Computed values

At the r2SCAN meta-GGA level, CoSr4O5 (Pmmm) shows an enthalpy of formation of -2.6 eV per atom.
According to r2SCAN+rVV10, TaSn2ScO6 (Pc) has a magnetic moment per atom of 0.0 μB/atom.
According to r2SCAN meta-GGA, SrCeF6 (P21/m) (no spin) has a theoretical density of 5.13 g/cm^3 and an atomization energy per atom of 5.50 eV per atom.
According to the learned potential PET-OMATPES, at its own relaxed structure and not DFT's, UFeKO5 (P321) has a volume after relaxation with a machine learning potential of 16.10 Å³ per atom, a MLIP formation energy (MLIP-relaxed structures) of -2.517 eV per atom and a ΔE_MLIP vs. competing phases (all phases MLIP-relaxed) of 96 meV per atom.
According to r2SCAN+rVV10, Pb2RbCl5 (I4/mcm) has a volume per atom of 28 Å³ per atom.
At the HSE06 hybrid DFT level, LiBiC2O6 (C2) shows an enthalpy of formation of -1.5 eV per atom.
According to r2SCAN meta-GGA, CuPt2B2 (P63/mmc) has a bulk modulus K of 214 GPa.
According to r2SCAN+D4, Au3I5 (I4/m) has a theoretical density of 7.19 g/cm^3 and an energy relative to the most stable decomposition products of 75 meV per atom.